DFT results

Zn2Si2SbAs3 (space group C2) | DFT-HSE06 (remark: doubtful: it includes the strain energy of another functional's geometry) | ΔE_mix vs. I4̄2d ZnSiAs₂ and I4̄2d ZnSiSb₂: 19.52 meV atom⁻¹